Computed values

Crystal  Symmetry  System  Method  Gadolinium isomer shift δIS (rel. to source in SmPd3 matrix) [mm/s]  Gd quadrupole coupling constant [mm/s]  Vzz(Gd) [×10²¹ V/m²]  ηQ(Gd)
Gd2Ta2O7Cl2  C2/m  155Gd Mössbauer spectrum  r2SCAN  0.61  1.44  3.27  0.40
GdCuGa3  I4mm  155Gd Mössbauer spectrum  r2SCAN  0.63  3.68  8.36  0.00
RbGd2CuS4  Cmcm  155Gd Mössbauer spectrum  r2SCAN  0.55  1.07  2.43  0.02
Ga4GdPt2Y  #38  155Gd Mössbauer effect  r2SCAN  0.46  -4.95  -11.2  0.97
gadolinium tungstate  #60  155Gd Mössbauer effect  r2SCAN  0.54  1.91  4.34  0.27
GdN5Si3  #19  155Gd Mössbauer effect  r2SCAN  0.58  -8.52  -19.3  0.96
Cl4GdNa  #2  155Gd Mössbauer effect  r²SCAN+rVV10  0.57  -3.15  -7.16  0.72
NH4Gd(C2O4)2·H2O  P2/c  155Gd Mössbauer spectrum  r²SCAN+rVV10  0.58  -1.72  -3.92  0.59